At the GGA-PBEsol level, MnFeCo3Ni3 [Pmm2] (remark: doubtful) shows a magnetic moment per atom of 1.31 μB per atom. Experimentally, unstrained CoFe (CuZn type, Pm-3m) has a saturation moment per atom of 2.35 μB (0 K, ordered state). According to WC, CoFe [P-6m2, no. 187] ((0001) plane strained biaxially by -1.5%, remaining dimensions unchanged) has a magnetic moment per atom of 1.80 μB per atom. According to rev-vdW-DF2, SbFeO3 [P4mm, no. 99] has a magnetic moment per atom of 0.00 μB per atom. According to r²SCAN, VBi2CrO6 [C2/c] has a magnetic moment per atom of 0.50 μB per atom. At the PBE+rVV10L level, LaFe3Sn2 [P6/mmm, no. 191] shows a magnetic moment per atom of 1.02 μB per atom. At the GGA-PBE level, CrFeCuIn [P4mm, no. 99] (at 2 GPa) (remark: not the ground state) shows a magnetic moment per atom of 1.30 μB per atom. At the r²SCAN level, Ta3NbCr2N6 [Pm, no. 6] (collinear AFM, moments changing sign from one (001) plane to the next) shows a magnetic moment per atom of 0.00 μB per atom. At the r²SCAN level, Sr2MnTi2O7 [P-421m] shows a magnetic moment per atom of 0.00 μB per atom. According to LDA, SrFeSO2 [P4/mmm, no. 123] has a magnetic moment per atom of 0.69 μB per atom. At the SCAN level, MnPd [C2/m, no. 12] shows a magnetic moment per atom of 0.00 μB per atom. In the lab, MnNi3 (Pm-3m) shows a saturation moment per atom of 1.1 μB (Cu3Au(L1_2) type, ordered, extrapolated to 0 K, highest reported value). According to optB88-vdW, MnNi3 [Pm-3m, no. 221] has a magnetic moment per atom of 1.18 μB per atom. According to r²SCAN, Cd4MnSe5 [R3m, no. 160] (at 4 GPa) has a magnetic moment per atom of 0.50 μB per atom.